Simulation summary

MS-B86bl predicts that the (100) surface of PdNi<sub>4</sub>Cu<sub>4</sub> [I4/mmm] (t<sub>film</sub> = 7.6 Å) has an electron work function of 4.27 eV.